First-principles data

Q: What does r2SCAN give for Ga1 Mg14 Sb1 (Amm2) (remark: metallic, and in good metals electrons carry most of the heat)?
A: The Pugh ratio (K/G) is 2.24, the longitudinal speed of sound is 5.20 km/s, the shear sound velocity is 2.75 km/s, the Debye velocity is 3.07 km/s, the T_Debye is 325 K and the amorphous limit of the lattice thermal conductivity is 0.75 W/(m·K).

Task: estimate the r2SCAN result for Co2 La4 Mg3 (P2/m) (remark: metallic, and in good metals electrons carry most of the heat).
Answer: Pugh ratio (K/G) 2.16, longitudinal speed of sound 3.39 km/s, shear sound velocity 1.81 km/s, Debye velocity 2.03 km/s, T_Debye 200 K and amorphous limit of the lattice thermal conductivity 0.43 W/(m·K)

Q: What does r2SCAN give for YSc3P3 (P213) (remark: metallic, and in good metals electrons carry most of the heat)?
A: The Pugh ratio (K/G) is 2.37, the longitudinal speed of sound is 6.20 km/s, the shear sound velocity is 3.22 km/s, the Debye velocity is 3.61 km/s, the T_Debye is 403 K and the amorphous limit of the lattice thermal conductivity is 0.99 W/(m·K).

Q: What does r2SCAN give for Al1 Pt1 Ti1 (P63/mmc) (remark: metallic, and in good metals electrons carry most of the heat)?
A: The Pugh ratio (K/G) is 3.01, the longitudinal speed of sound is 5.00 km/s, the shear sound velocity is 2.40 km/s, the Debye velocity is 2.70 km/s, the T_Debye is 324 K and the amorphous limit of the lattice thermal conductivity is 0.88 W/(m·K).

Task: estimate the r2SCAN result for SrCa3O4 (Pm-3m).
Answer: Pugh ratio (K/G) 1.48, longitudinal speed of sound 7.38 km/s, shear sound velocity 4.40 km/s, Debye velocity 4.87 km/s, T_Debye 592 K and amorphous limit of the lattice thermal conductivity 1.5 W/(m·K)

Q: What does r²SCAN+rVV10 give for Cs2 S1 Si1 Te2 (C2/m)?
A: The Pugh ratio (K/G) is 2.04, the longitudinal speed of sound is 2.21 km/s, the shear sound velocity is 1.20 km/s, the Debye velocity is 1.34 km/s, the T_Debye is 116 K and the amorphous limit of the lattice thermal conductivity is 0.22 W/(m·K).

Q: What does r²SCAN+U give for BaMn2O(PO4)2 (C2)?
A: The Pugh ratio (K/G) is 2.13, the longitudinal speed of sound is 5.15 km/s, the shear sound velocity is 2.77 km/s, the Debye velocity is 3.09 km/s, the T_Debye is 388 K and the amorphous limit of the lattice thermal conductivity is 1.1 W/(m·K).

Task: estimate the r2SCAN result for Ir1 Mn3 (P63/mmc) (remark: metallic, and in good metals electrons carry most of the heat).
Answer: Pugh ratio (K/G) 2.45, longitudinal speed of sound 4.47 km/s, shear sound velocity 2.30 km/s, Debye velocity 2.58 km/s, T_Debye 317 K and amorphous limit of the lattice thermal conductivity 0.86 W/(m·K)

Task: estimate the r2SCAN result for Al1 Ta5 (Cmmm) (remark: metallic, and in good metals electrons carry most of the heat).
Answer: Pugh ratio (K/G) 3.01, longitudinal speed of sound 4.32 km/s, shear sound velocity 2.07 km/s, Debye velocity 2.33 km/s, T_Debye 267 K and amorphous limit of the lattice thermal conductivity 0.70 W/(m·K)

Task: estimate the r2SCAN result for As1 Se3 Y4 (Pm-3m) (remark: metallic, and in good metals electrons carry most of the heat).
Answer: Pugh ratio (K/G) 1.82, longitudinal speed of sound 5.04 km/s, shear sound velocity 2.84 km/s, Debye velocity 3.16 km/s, T_Debye 326 K and amorphous limit of the lattice thermal conductivity 0.72 W/(m·K)

Q: What does r2SCAN give for Al1 B4 Lu1 (Cmmm) (remark: metallic, and in good metals electrons carry most of the heat)?
A: The Pugh ratio (K/G) is 1.17, the longitudinal speed of sound is 7.61 km/s, the shear sound velocity is 4.81 km/s, the Debye velocity is 5.30 km/s, the T_Debye is 738 K and the amorphous limit of the lattice thermal conductivity is 2.1 W/(m·K).

Task: estimate the r2SCAN result for La7 Ni1 Pt4 (Cm) (remark: metallic, and in good metals electrons carry most of the heat).
Answer: Pugh ratio (K/G) 3.92, longitudinal speed of sound 2.93 km/s, shear sound velocity 1.28 km/s, Debye velocity 1.44 km/s, T_Debye 140 K and amorphous limit of the lattice thermal conductivity 0.32 W/(m·K)

Task: estimate the r2SCAN result for Ni3 Zr2 (Fdd2) (remark: metallic, and in good metals electrons carry most of the heat).
Answer: Pugh ratio (K/G) 4.09, longitudinal speed of sound 5.13 km/s, shear sound velocity 2.20 km/s, Debye velocity 2.49 km/s, T_Debye 300 K and amorphous limit of the lattice thermal conductivity 0.87 W/(m·K)

Q: What does r2SCAN give for Al3 Ba10 Ge7 (P63/mcm) (remark: metallic, and in good metals electrons carry most of the heat)?
A: The Pugh ratio (K/G) is 1.71, the longitudinal speed of sound is 3.44 km/s, the shear sound velocity is 1.97 km/s, the Debye velocity is 2.19 km/s, the T_Debye is 201 K and the amorphous limit of the lattice thermal conductivity is 0.39 W/(m·K).

Task: estimate the r2SCAN result for PdGaF6 (P-1).
Answer: Pugh ratio (K/G) 1.31, longitudinal speed of sound 4.25 km/s, shear sound velocity 2.61 km/s, Debye velocity 2.88 km/s, T_Debye 375 K and amorphous limit of the lattice thermal conductivity 1.0 W/(m·K)

Q: What does r²SCAN+U give for F6 Mg1 Mo1 (R-3)?
A: The Pugh ratio (K/G) is 0.85, the longitudinal speed of sound is 3.91 km/s, the shear sound velocity is 2.64 km/s, the Debye velocity is 2.89 km/s, the T_Debye is 363 K and the amorphous limit of the lattice thermal conductivity is 0.91 W/(m·K).